Simulation summary

[DD-PBE0 on HSE06 geometries] wurtzite GaN (P63mc), In on Ga's site next to a vacancy of Ga, charge 0, spin 3/2, about Cs symmetry, nucleus: Ga with 4 N at 1.92 to 1.95 Å, 3.88 Å from the atom with the most spin, mean of 2 alike (remark: the isotropic part lacks core polarization): gallium-69 contact hyperfine constant = -31.9 MHz, axial hyperfine coupling constant b of ⁶⁹Ga (with A∥ = a + 2b) = -0.36 MHz